First-principles data

We ran DFT-PBEsol on Nb5ZrCN5 (space group P4mm) (ε_[001] = -1.6%, uniaxial) (remark: doubtful) and found that its energy difference ΔE with respect to the unstrained lattice is 5.376 meV atom⁻¹. We ran WC on CoTi2Si (space group F-43m) (remark: doubtful: it includes the strain energy of another functional's geometry) and found that its E_form is -0.42 eV per atom.